DFT results

| Compound | System | Functional | Remark | Relative energy with respect to the wurtzite phase [meV per formula unit] |
|---|---|---|---|---|
| layered hexagonal (held flat) AlN with Mg on 25% of the cation sites and W on 8.33% of the cation sites | stress-free, one quasi-random Al32Mg12W4N48 cell | DFT-PBEsol | not checked against measurements; a structure has almost no gap, so the k-mesh may be too coarse | 72.8 |
| layered hexagonal (held flat) Al0.67Sc0.33N with Mg on 8.33% of the cation sites and Si on 8.33% of the cation sites | stress-free, one quasi-random Al24Sc16Si4Mg4N48 cell | DFT-r2SCAN | not checked against measurements | 97.5 |